Simulation summary

We ran revTPSS on a neutral Rh vacancy in YRhZn4 in F-43m (24-atom cell, from the pure elements) (remark: doubtful: it includes the strain energy of another functional's geometry) and found that its formation enthalpy is 3.32 eV.
We ran r²SCAN on hexagonal MgFe6P4 in P-6m2, no. 187 and found that its N(E) within ~0.4 eV of E_F is 0.855 states/eV per atom.
When As substituting for Si in La3FeAl3Si2 in P31m (1 in 6) is calculated with PBEsol+DMFT, the max. long-lived d moment (PM state) is 0.808 μ_B and the largest instantaneous d-shell moment m_inst is 1.963 μ_B.
We ran r²SCAN on orthorhombic PbGeO4 in Pnc2, no. 30 and found that its polycrystalline shear modulus in the Voigt-Reuss-Hill approximation is 32.96 GPa, its VRH Young's modulus is 92.49 GPa, its mixing energy relative to PbO2 and GeO2 in the Pbcn structure is 78.19 meV per atom, its Voigt-Reuss-Hill Poisson ratio ν_VRH is 0.403, its polycrystalline longitudinal elastic wave velocity v_l is 4.939 km s⁻¹ and its isotropic aggregate V_S is 1.989 km s⁻¹.